DFT results

Formula & Symmetry & System & Theory & Remark & Result \\
\hline
CdBi2O6 & C2/m & - & BEEF-vdW & doubtful: the average over energy may be far from the value at the Fermi level itself, and can even change the other way & density of states within about 0.2 eV of the Fermi energy 0.365 states/eV per atom \\
TiRu$_2$Si & Fm$\bar{3}$m, #225 & +1% uniaxial strain along [110], other dimensions held & TM & - & density of states within about 0.2 eV of the Fermi energy 0.020 states/eV per atom; E$_{strained}$ − E$_{unstrained}$ 1.610 meV/atom; stress along the uniaxial loading direction (positive for tension) 4.452 GPa \\
ε-dititanium nitride & - & +2.4% biaxial strain in the (110) plane & r²SCAN+rVV10 & - & density of states within about 0.2 eV of the Fermi energy 0.482 states/eV per atom \\
RuNiCu & Imm2, #44 & at 7.5 GPa & WC & - & density of states within about 0.2 eV of the Fermi energy 1.457 states/eV per atom; Fermi-surface average of v$_F$ 2.109 10⁵ m/s \\
Mg$_2$Co$_2$Pb & P4/mbm, #127 & - & HSE06 & doubtful: the cell isn't fully relaxed & density of states within about 0.2 eV of the Fermi energy 0.220 states/eV per atom; near-E$_F$ spin polarization -2.93 %; largest on-site spin moment 2.002 Bohr magnetons \\
CeRu2As2 & I4/mmm & - & PBEsol+SOC & - & density of states within about 0.2 eV of the Fermi energy 1.336 states/eV per atom; largest on-site spin moment 0.407 Bohr magnetons; maximum absolute site-resolved orbital moment m$_{orb}$ 0.377 Bohr magnetons \\
ZrFe$_2$Sn & Fm$\bar{3}$m, #225 & on the lattice of ZrRu2Sn & WC & - & density of states within about 0.2 eV of the Fermi energy 1.634 states/eV per atom; Fermi-surface average of v$_F$ 1.773 10⁵ m/s; near-E$_F$ spin polarization -54.35 %; largest on-site spin moment 1.882 Bohr magnetons \\
YReCo$_4$ & F$\bar{4}$3m, #216 & - & PBEsol & doubtful: two programs disagree under PBEsol & density of states within about 0.2 eV of the Fermi energy 1.645 states/eV per atom; largest on-site spin moment 1.261 Bohr magnetons \\